Simulation summary

tetragonal InGa2AlAs4 (space group I-42m, tetragonal); mTASK; theoretical maximum gap around the Fermi energy 1.686 eV; theoretical ε(lowest unoccupied) − ε(highest occupied) 1.686 eV
rock-salt InP (space group Fm-3m); BLYP; DOS within ~0.4 eV of EF 0.534 states/eV per atom
NbV4Pt5 (space group P4/mmm), (110) surface, 7.6 Å film; r2SCAN+SOC (remark: doubtful: it includes the strain energy of another functional's geometry); surface energy σ 2.76 J m-2
orthorhombic CaYCuTe3 (space group Cmcm, orthorhombic), yttrium-site zirconium, 1 out of 6; r2SCAN+SOC; theoretical maximum gap around the Fermi energy 0.330 eV; theoretical ε(lowest unoccupied) − ε(highest occupied) 0.000 eV
rhombohedral Ca2HgI4 (space group R-3m, rhombohedral), neutral vacant calcium site, 28-atom supercell, referenced to the pure elements; HSE06 (remark: doubtful: it includes the strain energy of another functional's geometry); formation enthalpy 5.20 eV
Zr2IrCo3 (space group R-3m), neutral Ir vacancy, 24-atom cell; PBEsol; DOS within ~0.4 eV of EF 1.266 states/eV per atom
orthorhombic Nb4Cu3 (space group Cmmm, orthorhombic); r2SCAN; DOS within ~0.4 eV of EF 0.850 states/eV per atom
monoclinic In3GaAl2As5P (space group Cm, monoclinic); SCAN+rVV10; effective mass of electrons 0.06 m_0
perite PbBiO2Cl (110) surface, d_slab = 20.4 Å; LAK; CBM depth below vacuum 2.71 eV
cubic TaNiGa (space group F-43m, cubic), neutral tantalum on the gallium site, 24-atom supercell, referenced to the pure elements; BEEF-vdW (remark: doubtful: it includes the strain energy of another functional's geometry); formation enthalpy 3.84 eV
cubic Li4Y3LuPt4Ge4 (space group P-43m, cubic); PET-OMAD-S (machine-learned potential); bulk elastic modulus 107 GPa
Ga3AlP3As (space group Pmm2), (100) surface, 9.7 Å film; LDA; CBM depth below vacuum 4.66 eV
hexagonal Ta4ZnGaC2 (space group P-6m2, hexagonal), gallium-site germanium, 1 out of 4; r2SCAN; DOS within ~0.4 eV of EF 0.364 states/eV per atom
cubic zirconium monocarbide; LDA; DOS within ~0.4 eV of EF 0.160 states/eV per atom
monoclinic Na2Li2V4Se5S3 (space group Cm, monoclinic); MACE-MPA-0 (machine-learned potential); E_f -0.90 eV atom⁻¹
Pb4CdS5 (space group I4/m), (001) surface, 8.8 Å film; HSE06; mean NN distance 2.743 angstrom; slab thickness between the outermost nuclei 5.840 angstrom; minimum nearest-neighbour distance 2.570 angstrom